Simulation summary

formula  symmetry  functional  result
VFe$_{2}$Al  Fm$\bar{3}$m, No. 225  DFT (LDA)  minimum optical phonon frequency ω$_{min}$ at the Γ point (imaginary modes negative) 240.3 cm^-1
Hg5Se4Te  Imm2  Stillinger-Weber (force field)  mean atomic volume 29 Å³/atom